Calculated properties

r²SCAN predicts that a Ga atom (bonded to 4 O; 3.98 Å from the defect) at an O vacancy holding two H (charge +2; as one H on metal and a hydroxyl; the missing O was bonded to 1 In and 2 Ga; nearest metals Ga at 1.7 Å, In at 2.2 Å, Ga at 2.5 Å, Zn at 3.0 Å and Ga at 3.5 Å) in low-density a-InGaZnO4 (ρ = 5.53 g/cm³) (remark: not checked against measurements; a learned potential made the glass; without the cell's charged background, about 0.2 eV higher per unit of positive charge; with the core hole its sign may differ) has an initial-state Ga 1s core-level binding energy shift relative to the Ga average in the defect-free film of 0.15 eV and an initial-state Ga 1s core-level binding energy shift relative to the same atom in the defect-free structure of 0.06 eV. r²SCAN gives a Ga atom (with a share of the trapped electrons; neighbours O at 1.90, 1.93, 2.08 and 2.19 Å; nearest metal Ga at 2.42 Å; 1.79 Å from the defect) at an O vacancy (charge 0; the missing O was bonded to 3 Ga; nearest metals Ga at 1.3 Å, Ga at 1.8 Å, Ga at 1.9 Å, Ga at 3.2 Å and Ga at 3.4 Å) in a-Ga2O3 (remark: not checked against measurements; a learned potential made the glass; includes a lasting rearrangement of the glass; with the core hole its sign may differ) an initial-state Ga 1s core-level binding energy shift relative to the Ga average in the defect-free film of 0.27 eV and an initial-state Ga 1s core-level binding energy shift relative to the same atom in the defect-free structure of 0.08 eV. r²SCAN predicts that a Ga atom (bonded to 4 O; 3.75 Å from the defect) at interstitial H (charge +1; as a hydroxyl; nearest metals Ga at 2.2 Å, Ga at 2.5 Å, Ga at 2.7 Å, In at 2.8 Å and Ga at 3.3 Å) in amorphous 2:2:1 indium-gallium-zinc oxide (remark: not checked against measurements; a learned potential made the glass; without the cell's charged background, about 0.2 eV higher per unit of positive charge; with the core hole its sign may differ) has an initial-state Ga 1s core-level binding energy shift relative to the Ga average in the defect-free film of 0.20 eV and an initial-state Ga 1s core-level binding energy shift relative to the same atom in the defect-free structure of -0.04 eV. r²SCAN gives a Ga atom (bonded to 5 O; 2.60 Å from the defect) at interstitial H (charge +1; as a hydroxyl; nearest metals Ga at 2.5 Å, Ga at 2.6 Å, In at 2.9 Å, In at 3.3 Å and Zn at 3.5 Å) in amorphous In-Ga-Zn oxide (In:Ga:Zn = 1:3:2) (remark: not checked against measurements; a learned potential made the glass; without the cell's charged background, about 0.2 eV higher per unit of positive charge; with the core hole its sign may differ) an initial-state Ga 1s core-level binding energy shift relative to the Ga average in the defect-free film of 0.16 eV and an initial-state Ga 1s core-level binding energy shift relative to the same atom in the defect-free structure of 0.36 eV. r²SCAN gives a Ga atom (bonded to 4 O; 2.68 Å from the defect) at an O vacancy holding one H (charge +1; as H on metal; the missing O was bonded to 1 In and 3 Ga; nearest metals Ga at 1.8 Å, In at 2.0 Å, Ga at 2.5 Å, Ga at 2.7 Å and Ga at 3.0 Å) in amorphous indium gallium oxide with an atomic In:Ga ratio of 1:1 (remark: not checked against measurements; a learned potential made the glass; without the cell's charged background, about 0.2 eV higher per unit of positive charge; with the core hole its sign may differ) an initial-state Ga 1s core-level binding energy shift relative to the Ga average in the defect-free film of 0.35 eV and an initial-state Ga 1s core-level binding energy shift relative to the same atom in the defect-free structure of 0.24 eV. r²SCAN predicts that a Ga atom (bonded to 4 O; 4.00 Å from the defect) at an O vacancy (charge +2; the missing O was bonded to 1 Ga and 3 Zn; nearest metals Zn at 2.2 Å, Ga at 2.5 Å, Zn at 2.6 Å, Zn at 2.7 Å and Zn at 3.4 Å) in amorphous 1:3:6 indium-gallium-zinc oxide (remark: not checked against measurements; a learned potential made the glass; without the cell's charged background, about 0.2 eV higher per unit of positive charge; with the core hole its sign may differ) has an initial-state Ga 1s core-level binding energy shift relative to the Ga average in the defect-free film of -0.16 eV and an initial-state Ga 1s core-level binding energy shift relative to the same atom in the defect-free structure of 0.10 eV. r²SCAN gives a Ga atom (bonded to 4 O; to 5 O without the defect; 2.13 Å from the defect) at an O vacancy holding one H (charge +1; as H on metal; the missing O was bonded to 1 In, 2 Ga and 1 Zn; nearest metals Ga at 1.8 Å, Ga at 2.1 Å, In at 2.2 Å, Zn at 2.4 Å and Zn at 3.6 Å) in amorphous 1:2:1 indium-gallium-zinc oxide (remark: not checked against measurements; a learned potential made the glass; without the cell's charged background, about 0.2 eV higher per unit of positive charge; with the core hole its sign may differ) an initial-state Ga 1s core-level binding energy shift relative to the Ga average in the defect-free film of 0.21 eV and an initial-state Ga 1s core-level binding energy shift relative to the same atom in the defect-free structure of 0.30 eV. r²SCAN gives a Ga atom (neighbours O at 1.81, 1.84 and 1.92 Å; H at 1.57 Å; nearest metal Zn at 2.94 Å; 1.57 Å from the defect) at an O vacancy holding one H (charge -1; as H on metal; the missing O was bonded to 2 Ga and 1 Zn; nearest metals Ga at 1.4 Å, Zn at 1.5 Å, Ga at 2.1 Å, Zn at 3.1 Å and Ga at 3.3 Å) in amorphous gallium zinc oxide with an atomic Ga:Zn ratio of 2:1 (remark: not checked against measurements; a learned potential made the glass; metals trap two of the electrons, and in HSE06 such forms are almost never as stable as charge +1; without the cell's charged background, about 0.2 eV higher per unit of positive charge; with the core hole its sign may differ) an initial-state Ga 1s core-level binding energy shift relative to the Ga average in the defect-free film of -0.36 eV and an initial-state Ga 1s core-level binding energy shift relative to the same atom in the defect-free structure of -0.27 eV. r²SCAN predicts that a Ga atom (bonded to 5 O; 3.41 Å from the defect) at interstitial H (charge -1; as H on metal; nearest metals In at 2.0 Å, In at 2.0 Å, In at 2.5 Å, In at 3.0 Å and Zn at 3.1 Å) in amorphous 10:1:1 indium-gallium-zinc oxide (remark: not checked against measurements; a learned potential made the glass; usually not the lowest form at this charge; without the cell's charged background, about 0.2 eV higher per unit of positive charge; with the core hole its sign may differ) has an initial-state Ga 1s core-level binding energy shift relative to the Ga average in the defect-free film of -0.08 eV and an initial-state Ga 1s core-level binding energy shift relative to the same atom in the defect-free structure of -0.13 eV. r²SCAN gives a Ga atom (bonded to 4 O; 2.88 Å from the defect) at an O vacancy holding one H (charge +1; as H on metal; the missing O was bonded to 1 In and 2 Ga; nearest metals Ga at 1.7 Å, In at 2.0 Å, Ga at 2.8 Å, Ga at 2.9 Å and Ga at 3.3 Å) in amorphous In-Ga-Zn oxide (In:Ga:Zn = 2:3:1) (remark: not checked against measurements; a learned potential made the glass; without the cell's charged background, about 0.2 eV higher per unit of positive charge; with the core hole its sign may differ) an initial-state Ga 1s core-level binding energy shift relative to the Ga average in the defect-free film of 0.38 eV and an initial-state Ga 1s core-level binding energy shift relative to the same atom in the defect-free structure of 0.40 eV.